DFT results

| Formula | System | Method | Remark | Energy of substitutional N relative to the lowest-energy N configuration there [eV] | Energy difference between interstitial N and the most stable state of N there [eV] |
|---|---|---|---|---|---|
| N diffusion along the Σ11 (113)[1-10] symmetric tilt grain boundary in bcc Mo | - | GGA-PBEsol | the same calculation in r2SCAN missed its lab check | 1.16 | 0.00 |
| N diffusion along the coincidence interface of Ru(0001) with Ta-terminated WC-type TaN(0001) | 16:13 surface unit cells, twist angle 13.9°, in-plane strain in TaN of 2.2% and 2.2% | r²SCAN | this method missed its lab check; an idealized interface | 2.30 | 0.00 |